First-principles data

According to SevenNet-l3i5+D3(BJ) (machine-learned potential), Ba2TiSnO6 [Fm-3m] has a formation energy of -2.76 eV per atom.
According to PET-OMAD-S (machine-learned potential), Ti$_{2}$NbN$_{3}$ [I4/mmm, tetragonal] has a formation energy of -1.69 eV per atom.
According to rev-vdW-DF2, BiSb$_{3}$S$_{6}$ [Cm, monoclinic] has a formation energy of -0.36 eV per atom.
According to LDA, ordered In$_{0.6}$Ga$_{0.4}$Te$_{0.6}$Se$_{0.4}$ [C2/m, monoclinic] (remark: doubtful: it includes the strain energy of another functional's geometry) has a formation energy of -0.28 eV per atom.